DFT results

TaWCN [Pmm2, orthorhombic]
functional: PBE
D(E) averaged from about 0.4 eV below to about 0.4 eV above E$_F$: 0.115 states/eV per atom

Al$_2$GaN$_3$ [I4/mmm, tetragonal], sulfur substituting for nitrogen (next to 2 Al and 4 Ga), 1 in every 15 substituted
functional: r²SCAN
remark: doubtful: it includes the strain energy of another functional's geometry
energy of substitution: 4.38 eV

CrOBr, sheet
functional: PBEsol
lattice constant a: 3.258 Å
b-axis length: 3.838 Å
average nearest-neighbor distance ⟨d$_{NN}$⟩: 2.130 Å
thickness d from the bottommost to the topmost atom: 5.327 Å
O–neighbour distance averaged over the 4 closest atoms: 2.002 Å

Hf$_5$Zr$_2$N$_7$ [R$\bar{3}$m, rhombohedral], lead substituting for hafnium (site 2 of 3), 20% Pb doping
functional: PBE
average distance from the dopant site to its 6 nearest neighbors: 3.121 Å
lattice volume change on a per-atom basis: 13.83 %